Simulation summary

Q: What does r²SCAN give for orthorhombic TaTi<sub>2</sub>Cr<sub>3</sub>P<sub>3</sub> [Amm2]?
A: The mean distance from Ti to its 11 nearest neighbours is 2.660 Å.

Task: estimate the r²SCAN result for orthorhombic Hf<sub>2</sub>TiPt<sub>2</sub>NiAl<sub>3</sub> [Amm2].
Answer: mean distance from Ti to its 11 nearest neighbours 2.858 Å